B2 Cd1 O6 Pb2 (C2/m) by DFT-r2SCAN -> conduction-band density-of-states effective mass 0.54 m0, effective density of states in the conduction band at 300 K 1e+19 cm⁻³, spacing of the two lowest CBs 1.34 eV, hole effective mass mh* 1.2 m0, DOS effective mass m*_DOS (holes) 3.5 m0, NV (300 K) 1.6e+20 cm⁻³
BaCa2ZnF8 (P-1) by DFT-r2SCAN -> conduction-band density-of-states effective mass 0.60 m0, effective density of states in the conduction band at 300 K 1.2e+19 cm⁻³, spacing of the two lowest CBs 1.49 eV, hole effective mass mh* 6.6 m0, DOS effective mass m*_DOS (holes) 7.8 m0, NV (300 K) 5.5e+20 cm⁻³
Sr2ScO3F (P4/nmm) by DFT-r2SCAN -> conduction-band density-of-states effective mass 0.50 m0, effective density of states in the conduction band at 300 K 8.9e+18 cm⁻³, spacing of the two lowest CBs 0.40 eV, hole effective mass mh* 1.8 m0, DOS effective mass m*_DOS (holes) 3.9 m0, NV (300 K) 1.9e+20 cm⁻³
Cd1 Cl8 Sn1 Sr2 (P2/m) by r²SCAN+rVV10 -> conduction-band density-of-states effective mass 2.0 m0, effective density of states in the conduction band at 300 K 7.3e+19 cm⁻³, spacing of the two lowest CBs 0.17 eV, hole effective mass mh* 1.5 m0, DOS effective mass m*_DOS (holes) 1.8 m0, NV (300 K) 5.9e+19 cm⁻³
Ba1 Hg1 K2 Sb2 (Pmc2_1) by r²SCAN+rVV10 -> conduction-band density-of-states effective mass 0.089 m0, effective density of states in the conduction band at 300 K 6.6e+17 cm⁻³, spacing of the two lowest CBs 0.65 eV, hole effective mass mh* 0.56 m0, DOS effective mass m*_DOS (holes) 1.2 m0, NV (300 K) 3.1e+19 cm⁻³
Na2 Pu1 Sb1 Te4 (P2/m) by r²SCAN+rVV10 -> conduction-band density-of-states effective mass 9.5 m0, effective density of states in the conduction band at 300 K 7.3e+20 cm⁻³, E(next same-spin CB) − E(lowest CB) 0.11 eV, hole effective mass mh* 0.54 m0, DOS effective mass m*_DOS (holes) 1.9 m0, NV (300 K) 6.4e+19 cm⁻³
TlMnCrCl6 (P312) by r²SCAN+U+rVV10 -> conduction-band density-of-states effective mass 2.2 m0, effective density of states in the conduction band at 300 K 8.3e+19 cm⁻³, E(next same-spin CB) − E(lowest CB) 0.21 eV, separation between the spin-up and spin-down conduction band minima 1.33 eV, hole effective mass mh* 1.6 m0, DOS effective mass m*_DOS (holes) 1.5 m0
Al2 Ba2 O5 (Imma) by DFT-r2SCAN -> conduction-band density-of-states effective mass 0.49 m0, effective density of states in the conduction band at 300 K 8.5e+18 cm⁻³, spacing of the two lowest CBs 1.65 eV, hole effective mass mh* 2.2 m0, DOS effective mass m*_DOS (holes) 4.3 m0, NV (300 K) 2.3e+20 cm⁻³
Cl6 Cr1 Ni1 Tl1 (P312) by r²SCAN+U+rVV10 -> conduction-band density-of-states effective mass 11 m0, effective density of states in the conduction band at 300 K 8.6e+20 cm⁻³, E(next same-spin CB) − E(lowest CB) 0.00 eV, hole effective mass mh* 1.5 m0, DOS effective mass m*_DOS (holes) 2.5 m0, NV (300 K) 9.7e+19 cm⁻³
CsNa2VSe4 (I-42m) by r²SCAN+rVV10 -> conduction-band density-of-states effective mass 1.2 m0, effective density of states in the conduction band at 300 K 3.2e+19 cm⁻³, spacing of the two lowest CBs 0.18 eV, hole effective mass mh* 1.8 m0, DOS effective mass m*_DOS (holes) 2.9 m0, NV (300 K) 1.3e+20 cm⁻³
Ba3 Be1 N2 O1 (P4/mmm) by DFT-r2SCAN -> conduction-band density-of-states effective mass 0.74 m0, effective density of states in the conduction band at 300 K 1.6e+19 cm⁻³, spacing of the two lowest CBs 0.99 eV, hole effective mass mh* 1.0 m0, DOS effective mass m*_DOS (holes) 2.7 m0, NV (300 K) 1.1e+20 cm⁻³
Br6 Cs2 Sn1 Tl2 (C2/m) by r²SCAN+rVV10 -> conduction-band density-of-states effective mass 0.67 m0, effective density of states in the conduction band at 300 K 1.4e+19 cm⁻³, spacing of the two lowest CBs 0.38 eV, hole effective mass mh* 1.8 m0, DOS effective mass m*_DOS (holes) 4.1 m0, NV (300 K) 2.1e+20 cm⁻³
Bi2 S5 Zr1 (Cmcm) by r²SCAN+rVV10 -> conduction-band density-of-states effective mass 1.3 m0, effective density of states in the conduction band at 300 K 3.7e+19 cm⁻³, spacing of the two lowest CBs 0.00 eV, hole effective mass mh* 0.68 m0, DOS effective mass m*_DOS (holes) 1.9 m0, NV (300 K) 6.6e+19 cm⁻³
Be1 Sn1 Te4 Tl2 (I-42m) by r²SCAN+rVV10 -> conduction-band density-of-states effective mass 0.81 m0, effective density of states in the conduction band at 300 K 1.8e+19 cm⁻³, spacing of the two lowest CBs 0.61 eV, hole effective mass mh* 0.52 m0, DOS effective mass m*_DOS (holes) 0.99 m0, NV (300 K) 2.5e+19 cm⁻³
O7 Sc2 Te2 (C2/c) by DFT-r2SCAN -> conduction-band density-of-states effective mass 5.7 m0, effective density of states in the conduction band at 300 K 3.4e+20 cm⁻³, spacing of the two lowest CBs 0.00 eV, hole effective mass mh* 8.1 m0, DOS effective mass m*_DOS (holes) 9.5 m0, NV (300 K) 7.3e+20 cm⁻³
Cl7 In1 K2 Mg2 (I4/mmm) by r²SCAN+rVV10 -> conduction-band density-of-states effective mass 1.3 m0, effective density of states in the conduction band at 300 K 3.5e+19 cm⁻³, spacing of the two lowest CBs 0.40 eV, hole effective mass mh* 1.4 m0, DOS effective mass m*_DOS (holes) 3.4 m0, NV (300 K) 1.6e+20 cm⁻³